First-principles data

RPBE//rev-vdW-DF2 run on CHICO* dissociation to CICO* + H* at the (0001) surface of ruthenium (remark: not checked against measurements) finished: ΔE_rxn (species adsorbed separately) = 2.74 eV
ωB97M-V//r2SCAN+rVV10 with a CCSD(T) cluster correction run on Si(111), with one H on each top Si atom, etch step (*Si)GeHF2 → *SiH + GeF2(g) (GeF2 leaving), 1.15 nm² cell (remark: not checked against measurements) finished: energy of reaction to the adsorbed products, desorption energy not included = 0.42 eV
optB88-vdW//r2SCAN+rVV10 run on bare molybdenum(110), reaction AlMe3 → AlMe2* + Me* (AlMe3 = trimethylaluminium), 1.12 nm² surface unit cell (remark: not checked against measurements) finished: reaction energy from the separated reactants to the adsorbed products = -2.25 eV
RPBE//rev-vdW-DF2 run on decomposition of adsorbed CHCO to adsorbed CH and adsorbed CO on the Ir(211) surface (remark: not checked against measurements) finished: ΔE_rxn (species adsorbed separately) = -1.58 eV
r2SCAN+rVV10 run on a-Ta2O5 (4.7 OH/nm²), reaction [C5H7O2]* + Hf(NMe2)4 → NMe2* + [C5H7O2]Hf(NMe2)3* (Hf(NMe2)4 = tetrakis(dimethylamido)hafnium) at a full inhibitor layer of acetylacetone (enol) (bound by Hacac + OH* → C5H7O2* + H2O; 3.1 per nm²), 1.27 nm² surface unit cell (remark: not checked against measurements; a product has no bond to the surface, and might desorb; one patch of a glass that a learned potential made; other bonds change too; the slab has a lower form) finished: reaction energy from the separated reactants to the adsorbed products = -0.93 eV
RPBE//rev-vdW-DF2 run on reaction Co(iPr-amd)* + O* → Co(CH3CH(CH2)NC(CH3)NCH(CH3)CH3)* + OH* on Co(0001), iPr-amd: N,N'-diisopropylacetamidinate (remark: this method puts whole depositions too far uphill) finished: ΔE_rxn (species adsorbed separately) = 0.40 eV
optB88-vdW//rev-vdW-DF2 run on elementary step Si3H8* → SiH3SiH2* + SiH3* over silicon-terminated ZrSi2(021) indexed with c < a < b (remark: not checked against measurements; a pose with a barely broken bond is lower) finished: ΔE_rxn (species adsorbed separately) = -1.62 eV
rev-vdW-DF2 on r2SCAN+rVV10 geometries run on amorphous SiO2 with one OH group to six Si (modelled as Si36O75H6), reaction Si-O + NH3 → Si-NH2 + H-O of one molecule with one Si-O bond, at one 1.62 Å bond picked as typical, with the attacked Si bonded to 4 O, and the leaving O to 2 Si at an angle of 137° to the bond (remark: the same calculation in r2SCAN+rVV10 missed its lab check on reaction energies; the glass is a bond-switching model) finished: overall reaction energy from the free gas molecule and guest-free glass to the product (negative if downhill) = 0.72 eV
rev-vdW-DF2//r2SCAN+rVV10 run on a-HfO2 (6.7 OH/nm²), reaction O-H* + HfCp(NMe2)3 → O-Hf(C5H5)(NMe2)2* + HNMe2 (HfCp(NMe2)3 = (cyclopentadienyl)tris(dimethylamido)hafnium) at a full inhibitor layer of aniline (bound by aniline + OH* → C6H6N* + H2O; 4.2 per nm²), 1.19 nm² surface unit cell (remark: not checked against measurements; a surface atom is drawn up, over an unknown barrier; one patch of a glass that a learned potential made) finished: ΔE_rxn (separated reactants → separated products) = 0.95 eV
rev-vdW-DF2 run on the reaction TaCl5* + SiCl3* → TaCl4* + SiCl4* on Si-terminated TaSi2(10-12) (remark: this method puts whole depositions too far uphill) finished: ΔE_rxn (species adsorbed separately) = 0.65 eV
optB88-vdW//r2SCAN+rVV10 run on bare tungsten(110), reaction C3H9Si* + H2O → C3H10Si + OH* at a full inhibitor layer of chlorotrimethylsilane (bound by SiMe3Cl → SiC3H9* + Cl*; 2.0 per nm²), 1.48 nm² surface unit cell (remark: r2SCAN+rVV10 missed its lab check on layers' densities and losses) finished: ΔE_rxn (separated reactants → separated products) = -0.09 eV
r2SCAN+rVV10//rev-vdW-DF2 run on reaction Al(CH3CH(CH2)CH3)2(Me-amd)* → Al(CH3CH(CH2)CH3)2* + Me-amd* on Al-terminated RuAl(100), Me-amd: N,N'-dimethylacetamidinate (remark: this method puts whole depositions too far uphill) finished: ΔE_rxn (species adsorbed separately) = -0.05 eV